Simulation summary

monoclinic HfO2 in P21/c, Ca on Hf's site next to interstitial Li by DFT-r2SCAN (remark: the host may rearrange around Ca_Hf–Li_i(+1)) => trap level E_t − E_v (+/−) 0.09 eV